r²SCAN+rVV10 gives Sn₂S₃ (tin sesquisulfide) (space group C2/m, no. 12) a D(E) averaged from about 0.4 eV below to about 0.4 eV above EF of 0.312 states/eV per atom and a maximum zone-centre phonon frequency ω_max of the modelled cell of 297.1 1/cm.